DFT results

Calculations on SbF3 in P212121 with r²SCAN yield a bulk modulus K of 13 GPa. Calculations on Ba6In5N in R-3c with r²SCAN yield a modulus of rigidity of 14.3 GPa, a Young's modulus E of 36.6 GPa, a Poisson's ratio of 0.28, a density of 5.35 g cm⁻³, a K of 28.0 GPa and a universal elastic anisotropy index of 0.45. With r²SCAN, we obtain for Al4 La2 Pt3 Sn1 in P$\bar{4}$m2, No. 115 a colour parameter L* of 76, an a* of 4, a CIE 1976 b* coordinate of 0.00 and a CIE 1976 a,b chroma of 4. Calculations on Au3 Ir1 Zn4 in P4/mmm, No. 123 with r²SCAN yield a 450 nm reflectance of 57 %, a 550 nm reflectance of 68 %, a 633 nm reflectance of 74 % and a 650 nm reflectance of 75 %. With r²SCAN, we obtain for La1 N4 Pa1 Sr2 in P2/m, No. 10 a volume per atom of 17.8 Å³ per atom. Calculations on Cd1 Rb2 Sn1 Te4 in I$\bar{4}$2m, No. 121 with r²SCAN+rVV10 yield a volume per atom of 35.9 Å³ per atom. Calculations on Sr2ZrVO6 in Pnma with r²SCAN+U yield an electric field gradient V$_{zz}$ at Sr of 1.62 ×10²¹ V/m², a (V$_{xx}$ − V$_{yy}$)/V$_{zz}$ at the Sr site of 0.60, a Sr NQCC (absolute value) of 11.9 MHz, a highest zero-field quadrupole resonance frequency of the Sr nuclei of 1.93 MHz, an electric field gradient V$_{zz}$ at Zr of 2.33 ×10²¹ V/m² and a (V$_{xx}$ − V$_{yy}$)/V$_{zz}$ at the Zr site of 0.84. Calculations on Al4 Au1 Ge2 La1 in R$\bar{3}$m, No. 166 with r²SCAN (remark: metallic, and in good metals electrons carry most of the heat) yield a K/μ of 1.70, a longitudinal wave speed c$_L$ of 5.18 km s⁻¹, a transverse sound velocity of 2.98 km s⁻¹, an average sound velocity of 3.31 km s⁻¹, a Debye temperature θ$_D$ of 358 K and a theoretical minimum κ$_L$ of 0.82 W/m-K.